| compound | symmetry | system | theory | remark | result |
|---|---|---|---|---|---|
| the gas-phase oxidative addition Ru(cymene) + H2 → RuH2(cymene) | - | cymene: p-cymene | r²SCAN-D4 on a saddle from the learned potential OrbMol-v2 | not checked against measurements; DFT didn't confirm this saddle | transition-state electronic energy relative to the separated reactants (triplet path, step 1 of 2) -7.9 kJ/mol |
| diamond-cubic Ge | Fd-3m | interstitial Pt, in the growth that favours it most, with chemical potentials relative to the elements of -1.02 eV for Pt | r²SCAN with HSE06 band edges | an unsure finite-size correction; a lower state may be missing; the defect may not keep this charge in a larger cell; not checked against measurements | defect formation energy at the valence band maximum (q = +2) 2.91 eV; defect formation energy at the valence band maximum (q = +1) 2.80 eV |
| the aqueous reaction H2O2 + GeH(OH)2(SiH3) → H2O + GeH(OH)2(OSiH3) | - | undissociated molecules at 1 mol/L in pure water, no explicit solvent | ωB97M-V/SMD//B3LYP-D4 | checked against only a few measurements | ΔG at 25 °C -454.6 kJ/mol; E_el(products) − E_el(reactants) -469.9 kJ/mol |
| acetone adsorbed on amorphous SiO2 with 4.1 OH per nm² | - | molecular adsorbate, areal density 0.69 nm⁻² | r²SCAN+rVV10 | one small patch, and a learned potential made the glass; the surface is metastable, as it has a lower form; at best metastable, as a reacted form is lower in r2SCAN+rVV10 | adsorption-induced deformation energy of the surface 0.22 eV; deformation energy of the adsorbate 0.02 eV; interaction energy between the deformed adsorbate and the deformed surface -1.41 eV; dispersion component of the adsorption energy from the nonlocal correlation functional -0.27 eV |
| the gas-phase dissociation ZnEt(OiPr) → ZnEt + OiPr | - | - | r²SCAN-D4//ωB97X-D3(BJ) | not checked against measurements | energy required to break the bond at T = 0 K 3.59 eV |
| AlN(0001) with every outermost Al singly capped (NH₂:NH₃ = 3:1), after adsorptive uptake of 6.0 HF nm⁻² | - | surface area of 1.00 nm² per cell | r²SCAN+rVV10 | the polar slab has an unscreened field | avg. Bader partial charge prior to modification, surface N binding 1 added H -1.52 e; mean Bader charge of surface N bonded to 1 added H, after modification -1.45 e |
| O-vacancy defect in a-In-Ga-Zn-O of metal composition In:Ga:Zn = 10:1:1 (atomic) | - | number of atoms: 177, sample index: 6 | HISS + transition-state theory with r²SCAN prefactors | a learned potential made the glass; not checked against measurements; corrected for the glass's own relaxation | E_a of defect diffusion in charge state +2, 100–400 °C 0.96 eV; lg(D_0 / cm² s⁻¹), charge state +2, Arrhenius fit over 100–400 °C -1.4 |
| elemental silicon | - | pair made of Au on a lattice site and F at an interstitial site, charge 0, spin 1, about Cs symmetry, nucleus: Si with 4 Si at 2.34 to 2.36 Å, 3.73 Å from the atom with the most spin, mean of 2 alike | hybrid DFT (HSE06) | the ground state is unsure; the isotropic part lacks core polarization | ²⁹Si A-tensor principal component of least magnitude -14.0 MHz; ²⁹Si principal hyperfine coupling constant (intermediate in magnitude) -14.5 MHz; silicon-29 hyperfine interaction along the principal axis of strongest coupling -21.8 MHz |
| indium gallium zinc oxide | P2/m | pair made of Al replacing Ga and F replacing O, Ga and Zn ordered in rows, charge +1, on the O site with 1 Ga at 1.94 Å and 3 In at 2.21 to 2.23 Å, atom: O with 1 Al at 1.79 Å, 1 Ga at 1.91 Å and 1 Zn at 2.01 Å, 1.8 Å from the defect | DFT (r2SCAN) | - | ground-state Bader charge of O -1.44 e; O Bader charge variation ΔQ with respect to the perfect lattice -0.14 e |
| gas-phase oxidative addition Ir(C2H4)Cp + H2O → IrH(C2H4)Cp(OH) | - | - | r²SCAN-D4//ωB97X-D3(BJ) | the same calculation in ωB97M-V missed its lab check on transition metals' reaction enthalpies | enthalpy of reaction at 298 K -95.6 kJ/mol |
| AlN in the flat-layer P6_3/mmc-type hexagonal structure (planarity imposed), 33.3% of cation sites occupied by Lu | - | epitaxial constraint: wurtzite-phase (0001), biaxial strain +1%, single quasirandom configuration, Al₃₂Lu₁₆N₄₈ | HSE06 on r²SCAN+rVV10 geometries | not checked against measurements | top of the valence band relative to that in the wurtzite film after aligning at the anion sites 1.27 eV; conduction band minimum relative to that of the wurtzite film, aligned at the anions -0.43 eV |
| gas-phase ion-pair formation e⁻ + ZrCl4(OMe2) → ZrCl3(OMe2)⁺ + Cl⁻ + e⁻ | - | - | ωB97M-V//ωB97X-D3(BJ) | not checked against measurements | thermochemical threshold E_th(0 K) 7.10 eV |
| CoCp2 adsorbed on hydroxylated monoclinic HfO2(-111), with 2.3 terminal OH, 2.3 bridging OH and 2.3 H2O per nm² | - | coverage 0.76 per nm², intact | ωB97M-V//r²SCAN+rVV10 | not checked against measurements | adsorbate binding energy E_b (more negative = stronger binding) -0.81 eV |
| aqueous conversion of [CuF(H2O)2] (T-shaped, singlet) to [CuF(H2O)] (linear, singlet) | - | H₂O(l) used to balance the equation | r²SCAN-D4/SMD//B3LYP-D4 with no outer waters | not checked against measurements | standard Gibbs free energy change at 25 °C -3.2 kJ/mol |
| orthorhombic Hf0.5Zr0.5O2 between W(001) electrodes with 6.0 more O per nm² | - | O atom (bonded to 2 Zr at 2.02 to 2.04 Å and 1 W at 2.17 Å; 2.7 Å from the defect's centre; 2.1 Å into the orthorhombic Hf0.5Zr0.5O2 from the electrode's outer plane that the polarization points towards) at Cl on O's site (1.5 Å into the orthorhombic Hf0.5Zr0.5O2 from the electrode's outer plane that the polarization points towards) in a stack | r²SCAN ΔSCF | atoms' shifts narrowly missed their lab check; one small model of the interface; the stack has a lower, rebuilt form; includes a wider rearrangement of the stack | defect-induced shift in the O 1s binding energy of the same atom 0.41 eV |
| gaseous Ti(NMe2)4(C2H4) | - | - | PBE0-D3(BJ) | - | permanent electric dipole moment 0.25 D; HOMO level -5.78 eV; theoretical HOMO/LUMO gap, ΔE_H-L 5.32 eV; E_ZPVE 993.8 kJ/mol; S°_298 701 J/(mol K); ω of the strongest IR band (harmonic) 2968 cm^-1 |